Computed values

Compound, Symmetry, Case, Method, Result
ordered Hf₀.₅Zr₀.₅Ir₂, F-43m, -, optB88-vdW, DOS within ~0.4 eV of E_F 0.988 states/eV per atom
L12 CrPt₃, -, "Zn-on-Pt substitution, 1/24 substitution", EV93, DOS within ~0.4 eV of E_F 1.027 states/eV per atom; spin polarisation in the vicinity of the Fermi level 60.66 %; total magnetic moment per cell 22.22 Bohr magnetons; largest local magnetic moment (spin contribution) 2.924 Bohr magnetons
Hf₅Ge₃, P6₃/mcm, "Al-on-Ge substitution, 1/12 substitution", HSE06, DOS within ~0.4 eV of E_F 0.364 states/eV per atom
ScNbFeSiGe, Cm, -, r²SCAN, DOS within ~0.4 eV of E_F 0.691 states/eV per atom; excess enthalpy over a mechanical mixture of C2/m ScNbFeSi₂ and C2/m ScNbFeGe₂ 3.525 meV/atom
V₃W₃Mo, P-1, -, LDA, DOS within ~0.4 eV of E_F 0.731 states/eV per atom
4Hb-TaS2, P63/mmc, "Rh substituting for Ta (site 1 of 2), 1 in 12", r²SCAN+D3(BJ), DOS within ~0.4 eV of E_F 0.476 states/eV per atom
ordered Ta₀.₅Nb₁.₅CN, P-6m2, "neutral Nb vacancy (next to 3 C and 3 N), supercell of 32 atoms", r²SCAN+SOC, DOS within ~0.4 eV of E_F 0.311 states/eV per atom
RhPdO₂ delafossite, -, -, r²SCAN, DOS within ~0.4 eV of E_F 0.205 states/eV per atom